DFT results

Ni₉Pb₂Ge (P-3m1) was studied in HSE12 (remark: doubtful: it includes the strain energy of another functional's geometry), where its formation energy referenced to the Pm-3m phases of Ni₃Ge and Ni₃Pb equals 27.64 meV per atom.